Computed values

## monoclinic HfO2 (P21/c), Nb on Hf's site next to interstitial F, charge -2, spin 1, about C1 symmetry, nucleus: O with 2 Hf at 2.00 to 2.01 Å and 1 Nb at 2.09 Å, 2.09 Å from the atom with the most spin
HSE06 results
isotropic ¹⁷O hyperfine coupling a: 3.35 MHz
axial ¹⁷O hyperfine coupling b (A∥ = a + 2b): 1.39 MHz
net spin on the atom (in its Voronoi cell): 0.066 electrons
net s spin on the atom (in its PAW sphere): -0.001 electrons
net p spin on the atom (in its PAW sphere): 0.009 electrons

## alpha-alumina, Cr_Al, charge -2, spin 5/2, about C3 symmetry, nucleus: O with 4 Al at 1.86 to 1.98 Å, 2.99 Å from the atom with the most spin, mean of 3 alike
r2SCAN on HSE06 geometries results
remark: in a test radical the isotropic part was over 25% off the all-electron value
isotropic ¹⁷O hyperfine coupling a: -5.69 MHz
axial ¹⁷O hyperfine coupling b (A∥ = a + 2b): -0.81 MHz